DFT results

Formula, Symmetry, Case, Method, Remark, Result
TiN (titanium nitride), #225, Ni interstitial migration, PBEsol on r2SCAN geometries, not checked against measurements, activation energy for migration in three dimensions 1.27 eV; E_sol of Ni at the highest saddle point (μ_Ni = E_bulk) 7.35 eV
Ti₂N (dititanium nitride), #136, "Co diffusing by the vacancy mechanism, on Ti's site, paired with a vacancy of Ti", optB86b-vdW on r2SCAN geometries, not checked against measurements; activation energies built on it missed their lab check, "activation energy for migration in three dimensions 2.28 eV; peak energy of the highest impurity–vacancy exchange step, measured from the most strongly bound impurity–vacancy pair 1.95 eV"